Pd3Ag2Sb2 (space group R-3m) | r²SCAN | ratio of absorption cross-section to particle volume for a small sphere suspended in water at wavelengths of 400 to 700 nm: 19 μm²/μm³ | ratio of absorption cross-section to particle volume for a small sphere suspended in water at wavelengths of 700 to 1350 nm: 4.4 μm²/μm³
Zr2NiZn intermetallic (space group P4/mmm, No. 123) | r²SCAN | ratio of absorption cross-section to particle volume for a small sphere suspended in water at wavelengths of 400 to 700 nm: 15 μm²/μm³ | ratio of absorption cross-section to particle volume for a small sphere suspended in water at wavelengths of 700 to 1350 nm: 5.7 μm²/μm³
calcium palladium indium germanide Ca3PdIn3Ge2 (space group P-62m, No. 189) | r²SCAN | ratio of absorption cross-section to particle volume for a small sphere suspended in water at wavelengths of 400 to 700 nm: 17 μm²/μm³ | ratio of absorption cross-section to particle volume for a small sphere suspended in water at wavelengths of 700 to 1350 nm: 4.6 μm²/μm³
Ba2PtSb2 (space group C2/m) | r²SCAN+rVV10 | ratio of absorption cross-section to particle volume for a small sphere suspended in water at wavelengths of 400 to 700 nm: 17 μm²/μm³ | ratio of absorption cross-section to particle volume for a small sphere suspended in water at wavelengths of 700 to 1350 nm: 6.3 μm²/μm³
ZrNi (space group Pnma) | r²SCAN | ratio of absorption cross-section to particle volume for a small sphere suspended in water at wavelengths of 400 to 700 nm: 13 μm²/μm³ | ratio of absorption cross-section to particle volume for a small sphere suspended in water at wavelengths of 700 to 1350 nm: 4.9 μm²/μm³
TaRh5Zn4 intermetallic (space group P4/mmm, No. 123) | r²SCAN | ratio of absorption cross-section to particle volume for a small sphere suspended in water at wavelengths of 400 to 700 nm: 15 μm²/μm³ | ratio of absorption cross-section to particle volume for a small sphere suspended in water at wavelengths of 700 to 1350 nm: 5.9 μm²/μm³
SrPd2ZnAl intermetallic (space group I-4m2, No. 119) | r²SCAN | ratio of absorption cross-section to particle volume for a small sphere suspended in water at wavelengths of 400 to 700 nm: 30 μm²/μm³ | ratio of absorption cross-section to particle volume for a small sphere suspended in water at wavelengths of 700 to 1350 nm: 3.6 μm²/μm³
gold germanide AuGe (space group Fddd, No. 70) | r²SCAN | ratio of absorption cross-section to particle volume for a small sphere suspended in water at wavelengths of 400 to 700 nm: 9.2 μm²/μm³ | ratio of absorption cross-section to particle volume for a small sphere suspended in water at wavelengths of 700 to 1350 nm: 1.8 μm²/μm³
Ca3RhIn intermetallic (space group Fmmm, No. 69) | r²SCAN | ratio of absorption cross-section to particle volume for a small sphere suspended in water at wavelengths of 400 to 700 nm: 32 μm²/μm³ | ratio of absorption cross-section to particle volume for a small sphere suspended in water at wavelengths of 700 to 1350 nm: 6.2 μm²/μm³
Sc5Pt4Au intermetallic (space group P4/mmm, No. 123) | r²SCAN | ratio of absorption cross-section to particle volume for a small sphere suspended in water at wavelengths of 400 to 700 nm: 32 μm²/μm³ | ratio of absorption cross-section to particle volume for a small sphere suspended in water at wavelengths of 700 to 1350 nm: 5.2 μm²/μm³
yttrium cobalt germanide Y2CoGe4 (space group Amm2, No. 38) | r²SCAN | ratio of absorption cross-section to particle volume for a small sphere suspended in water at wavelengths of 400 to 700 nm: 12 μm²/μm³ | ratio of absorption cross-section to particle volume for a small sphere suspended in water at wavelengths of 700 to 1350 nm: 6.6 μm²/μm³
strontium gold antimonide SrAu4Sb (space group F-43m, No. 216) | r²SCAN | ratio of absorption cross-section to particle volume for a small sphere suspended in water at wavelengths of 400 to 700 nm: 13 μm²/μm³ | ratio of absorption cross-section to particle volume for a small sphere suspended in water at wavelengths of 700 to 1350 nm: 3.6 μm²/μm³
strontium ruthenium gold nitride Sr2RuAuN (space group P4/mmm, No. 123) | r²SCAN | ratio of absorption cross-section to particle volume for a small sphere suspended in water at wavelengths of 400 to 700 nm: 32 μm²/μm³ | ratio of absorption cross-section to particle volume for a small sphere suspended in water at wavelengths of 700 to 1350 nm: 6.7 μm²/μm³
TaW3Mo4 intermetallic (space group Pmmm, No. 47) | r²SCAN | ratio of absorption cross-section to particle volume for a small sphere suspended in water at wavelengths of 400 to 700 nm: 10 μm²/μm³ | ratio of absorption cross-section to particle volume for a small sphere suspended in water at wavelengths of 700 to 1350 nm: 4.1 μm²/μm³
Rh8PdPt2 intermetallic (space group C2/m, No. 12) | r²SCAN | ratio of absorption cross-section to particle volume for a small sphere suspended in water at wavelengths of 400 to 700 nm: 6.9 μm²/μm³ | ratio of absorption cross-section to particle volume for a small sphere suspended in water at wavelengths of 700 to 1350 nm: 1.4 μm²/μm³
yttrium carbide Y2C (space group P6_3/mmc, No. 194) | r²SCAN | ratio of absorption cross-section to particle volume for a small sphere suspended in water at wavelengths of 400 to 700 nm: 15 μm²/μm³ | ratio of absorption cross-section to particle volume for a small sphere suspended in water at wavelengths of 700 to 1350 nm: 7.0 μm²/μm³
W2Rh2Pt (space group C2/c) | r²SCAN | ratio of absorption cross-section to particle volume for a small sphere suspended in water at wavelengths of 400 to 700 nm: 8.1 μm²/μm³ | ratio of absorption cross-section to particle volume for a small sphere suspended in water at wavelengths of 700 to 1350 nm: 3.3 μm²/μm³
Zr3Ni6Zn2 intermetallic (space group Im-3m, No. 229) | r²SCAN | ratio of absorption cross-section to particle volume for a small sphere suspended in water at wavelengths of 400 to 700 nm: 14 μm²/μm³ | ratio of absorption cross-section to particle volume for a small sphere suspended in water at wavelengths of 700 to 1350 nm: 3.7 μm²/μm³
ScNiRu intermetallic (space group Imma, No. 74) | r²SCAN | ratio of absorption cross-section to particle volume for a small sphere suspended in water at wavelengths of 400 to 700 nm: 12 μm²/μm³ | ratio of absorption cross-section to particle volume for a small sphere suspended in water at wavelengths of 700 to 1350 nm: 3.4 μm²/μm³
LaAu3Al7 (space group R-3c) | r²SCAN | ratio of absorption cross-section to particle volume for a small sphere suspended in water at wavelengths of 400 to 700 nm: 10 μm²/μm³ | ratio of absorption cross-section to particle volume for a small sphere suspended in water at wavelengths of 700 to 1350 nm: 3.1 μm²/μm³
strontium magnesium germanide SrMgGe (space group P-62m, No. 189) | r²SCAN | ratio of absorption cross-section to particle volume for a small sphere suspended in water at wavelengths of 400 to 700 nm: 13 μm²/μm³ | ratio of absorption cross-section to particle volume for a small sphere suspended in water at wavelengths of 700 to 1350 nm: 1.1 μm²/μm³
zirconium iridium germanide Zr6IrGe2 (space group P-62m, No. 189) | r²SCAN | ratio of absorption cross-section to particle volume for a small sphere suspended in water at wavelengths of 400 to 700 nm: 15 μm²/μm³ | ratio of absorption cross-section to particle volume for a small sphere suspended in water at wavelengths of 700 to 1350 nm: 4.9 μm²/μm³
Y2NbPd9 intermetallic (space group P4/mmm, No. 123) | r²SCAN | ratio of absorption cross-section to particle volume for a small sphere suspended in water at wavelengths of 400 to 700 nm: 9.2 μm²/μm³ | ratio of absorption cross-section to particle volume for a small sphere suspended in water at wavelengths of 700 to 1350 nm: 2.3 μm²/μm³
SmRu4Sn6 intermetallic (space group I-42m, No. 121) | r²SCAN | ratio of absorption cross-section to particle volume for a small sphere suspended in water at wavelengths of 400 to 700 nm: 9.4 μm²/μm³ | ratio of absorption cross-section to particle volume for a small sphere suspended in water at wavelengths of 700 to 1350 nm: 3.5 μm²/μm³
Zr6Ru5Zn intermetallic (space group Immm, No. 71) | r²SCAN | ratio of absorption cross-section to particle volume for a small sphere suspended in water at wavelengths of 400 to 700 nm: 11 μm²/μm³ | ratio of absorption cross-section to particle volume for a small sphere suspended in water at wavelengths of 700 to 1350 nm: 4.6 μm²/μm³
Y3Ir2PdIn3 intermetallic (space group P-62m, No. 189) | r²SCAN | ratio of absorption cross-section to particle volume for a small sphere suspended in water at wavelengths of 400 to 700 nm: 17 μm²/μm³ | ratio of absorption cross-section to particle volume for a small sphere suspended in water at wavelengths of 700 to 1350 nm: 6.1 μm²/μm³
barium bismuth arsenide Ba4Bi5As2 (space group P2/m, No. 10) | r²SCAN+rVV10 | ratio of absorption cross-section to particle volume for a small sphere suspended in water at wavelengths of 400 to 700 nm: 21 μm²/μm³ | ratio of absorption cross-section to particle volume for a small sphere suspended in water at wavelengths of 700 to 1350 nm: 6.3 μm²/μm³
orthorhombic perovskite EuNbO3 | r²SCAN | ratio of absorption cross-section to particle volume for a small sphere suspended in water at wavelengths of 400 to 700 nm: 27 μm²/μm³ | ratio of absorption cross-section to particle volume for a small sphere suspended in water at wavelengths of 700 to 1350 nm: 24 μm²/μm³
barium gold germanide Ba2Au2Ge (space group C2/m, No. 12) | r²SCAN | ratio of absorption cross-section to particle volume for a small sphere suspended in water at wavelengths of 400 to 700 nm: 28 μm²/μm³ | ratio of absorption cross-section to particle volume for a small sphere suspended in water at wavelengths of 700 to 1350 nm: 6.4 μm²/μm³
Pd9Al2Te (space group P4/mmm) | r²SCAN | ratio of absorption cross-section to particle volume for a small sphere suspended in water at wavelengths of 400 to 700 nm: 13 μm²/μm³ | ratio of absorption cross-section to particle volume for a small sphere suspended in water at wavelengths of 700 to 1350 nm: 3.8 μm²/μm³
Pt12AgZn3 intermetallic (space group P4/mmm, No. 123) | r²SCAN | ratio of absorption cross-section to particle volume for a small sphere suspended in water at wavelengths of 400 to 700 nm: 15 μm²/μm³ | ratio of absorption cross-section to particle volume for a small sphere suspended in water at wavelengths of 700 to 1350 nm: 3.0 μm²/μm³
Y4PdZn intermetallic (space group F-43m, No. 216) | r²SCAN | ratio of absorption cross-section to particle volume for a small sphere suspended in water at wavelengths of 400 to 700 nm: 20 μm²/μm³ | ratio of absorption cross-section to particle volume for a small sphere suspended in water at wavelengths of 700 to 1350 nm: 5.8 μm²/μm³